[PBE] CrFeNiCu in P4mm, (110) surface, 6.9 Å film (remark: doubtful): density of states within about 0.2 eV of the Fermi level = 1.129 states/eV per atom, spin polarisation near the Fermi level = -17.17 %, largest spin moment on one atom = 2.824 μB
[PBEsol] Ti2AuCu in #99, Zr substitutional on Ti (next to 2 Au, 4 Cu and 8 Ti), 12.5% Zr: lattice constant a = 3.216 Å, lattice constant c = 5.995 Å, mean distance from the doped site to its 14 nearest neighbours = 2.937 Å, change in volume per atom = 2.541 %
[PBE] CaCuP in #194, (11-20) face, 4.0 Å film: surface energy = 1.01 J/m2
[revPBE] NbTi3Si4 in Pmmm: density of states within about 0.4 eV of the Fermi level = 0.621 states/eV per atom
[r²SCAN] Zr4CrN5 in Immm: density of states within about 0.4 eV of the Fermi level = 0.290 states/eV per atom, spin polarisation near the Fermi level = -0.07 %, largest spin moment on one atom = 2.555 μB
[r²SCAN] MnP2SnSe5S, nanosheet: largest spin moment on one atom = 4.267 μB
[PBEsol] Cu3NF3 in #221, C substitutional on N, 1 in 4: lattice constant a = 4.150 Å, mean distance from the doped site to its 6 nearest neighbours = 2.015 Å, change in volume per atom = 0.200 %
[r²SCAN] ordered Ge0.3Si0.7 in #44: calculated band gap = 0.68 eV [observed: Ge0.3Si0.7 (alloy, amorphous): optical gap = 1.5 eV (film, hydrogenated (a-Si1-xGex:H))]
[r²SCAN] InAl2P3 in #156, (11-20) face, 8.0 Å film: surface energy = 0.86 J/m2
[LDA] zincblende ZnS, (110) face, 9.5 Å film: calculated band gap = 2.22 eV [observed: bulk ZnS (sphalerite, F-43m): band gap = 3.7 eV (0 K)]
[PBE] Cd6S3SeTe2 in #156, P substitutional on Te (site 1 of 2), 1 in 6 (remark: doubtful): net spin moment of the cell = 0.261 μB, largest spin moment on one atom = 0.038 μB
[r²SCAN] YInAl6O12 in #1: volume = 10.8 Å³/atom
[PBE+D3(BJ)] BaPb3 in #166: density of states within about 0.4 eV of the Fermi level = 0.443 states/eV per atom
[PBE] MoS2, neutral vacant Mo site in a sheet, under +1.5% of biaxial strain in its plane, 36-atom cell: calculated widest gap near the Fermi level = 0.613 eV, calculated gap between filled and empty levels = 0.119 eV
[HSE06] YScInN3 in #156: calculated band gap = 2.25 eV
[PBE+D3(BJ)] hexagonal CdSe, (10-10) face, 7.5 Å film: calculated smallest direct gap = 1.402 eV [observed: bulk CdSe (P63mc): band gap = 1.74 eV (300 K)]
[MACE-MPA-0 (machine-learned potential)] Fe2SbAsS2 in Pc, (010) surface, 17.4 Å film: surface energy = 0.80 J/m2
[GFN1-xTB (tight binding)] NbW2MoS8 in #25: density of states within about 0.4 eV of the Fermi level = 0.317 states/eV per atom
[EAM (force field)] CuAl7 in #65, (010) face, 17.3 Å film: surface energy = 1.06 J/m2
[r²SCAN] ordered Mg0.75Zn0.25S in #8: volume = 21.8 Å³/atom
[r²SCAN] ordered Sn0.4Si0.6 in #12, P substitutional on Sn (next to 1 Si and 3 Sn), 1 in 12: substitution energy = -0.41 eV
[LDA] InS in #194, nanosheet, 1 layer: hole mass (harmonic mean over directions) = 4.165 m_e
[PBE+D3(BJ)] beta-Li2SO4 in #14, (001) face, 8.0 Å film: surface energy = 0.48 J/m2
[SCAN] ZrTa2C3 in #164, Sc substitutional on Zr, 1 in 4: density of states within about 0.4 eV of the Fermi level = 0.253 states/eV per atom